DFT results

At the LDA level, a (001)-oriented surface of TaCo₂B₄ (space group No. 71) (slab thickness = 18.5 Å) (remark: doubtful: it includes the strain energy of another functional's geometry) shows a surface energy of 3.05 J/m².

According to PBEsol, a sulfur-for-selenium substitution (S_Se) (site 1 of 3) in Ag₃PSe₄ (space group No. 31) (1 of 16 replaced) has a calculated widest gap near the Fermi level of 0.357 eV and a calculated gap between filled and empty levels of 0.357 eV.

According to r²SCAN+rVV10, a tin-for-arsenic substitution (Sn_As) in In₂Al₂P₃As (space group No. 42) (1 of 4 replaced) (remark: doubtful: it includes the strain energy of another functional's geometry) has a substitution energy of 2.36 eV.

According to MS0, KAg2PSe4 (space group I-42m) has an electron effective mass of 0.18 electron masses.

According to PET-OMat-S (machine-learned potential), AgRh₅Co₆Al₄ (space group No. 8) has an elastic Debye temperature of 397.4 K.

According to PBEsol, Sr₄Pt₂Cd₆Al₇Ga (space group No. 121) has a volume of 22.3 Å³ per atom.

At the SCAN level, V₂W₂BC₃ (space group No. 8) (remark: doubtful: it includes the strain energy of another functional's geometry) shows an energy of mixing from VWB2 and VWC2 in the Amm2 structure of 346.2 meV/atom.

At the HSE06 level, Ti₂Mo₂N₃ (space group No. 139) shows a density of states within about 0.2 eV of the Fermi level of 0.301 states/eV per atom.

At the HSE06 level, the (110) surface of ScZrRh2 (space group Fm-3m) (4.6 Å film) shows a density of states within about 0.2 eV of the Fermi level of 0.558 states/eV per atom.

At the PBEsol level, a (010)-oriented surface of double perovskite In₂MnNiO₆ (slab thickness = 5.3 Å) (remark: doubtful) shows a work function of 5.20 eV.

At the PET-OMat-S (machine-learned potential) level, V₆CrOs₅ (space group No. 71) shows a bulk modulus of 270 GPa.

At the PBEsol level, a (010)-oriented surface of BaMo₂F₈ (space group No. 71) (slab thickness = 4.2 Å) (remark: not the ground state) shows an electron affinity of 3.71 eV.

According to PBEsol, a (010)-oriented surface of Cs₄RhO₄ (space group No. 12) (slab thickness = 13.2 Å) has a surface energy of 0.43 J/m².

According to HSE06, Co2Au10In3Sn (space group Cm) has a calculated band gap of 0.00 eV.

According to optPBE-vdW, a germanium-for-thallium substitution (Ge_Tl) in LaPdTl (space group No. 157) (1 of 9 replaced) has a density of states within about 0.4 eV of the Fermi level of 0.626 states/eV per atom.

According to PBEsol, ZnAlAsS (space group No. 8) has a bulk modulus of 72 GPa.